First-principles data

Compound & Space group & System & Method & Result \\
\hline
Al5As3Se3 & Pmm2 & for T = 600 K & r2SCAN & cubic forces at classical thermal displacements percent of harmonic 23; four phonon percent of heat carrying phonons scattering 22; tunnelling percent of conductivity 2 \\
Cs4FeO3 & P-1 & for T = 300 K & r2SCAN+U+rVV10 & frequency below which heat is carried in 100 nm grains (50%) 28 cm-1; frequency below which heat is carried in 100 nm grains (90%) 99 cm-1 \\
Ba2Ag2SbP & P-6m2 & electrons in the conduction band & HSE06 + spin-orbit coupling & Seebeck coefficient at 600 K (doping 1e+18 per cm³) -202 μV/K; Seebeck coefficient at 600 K (doping 1e+19 per cm³) -418 μV/K; Seebeck coefficient at 600 K (doping 1e+20 per cm³) -243 μV/K; Seebeck coefficient at 600 K (doping 1e+21 per cm³) -111 μV/K \\
Sm2O2(CN2) & P-3m1 & - & r2SCAN & highest polar longitudinal frequency 2214 cm-1 \\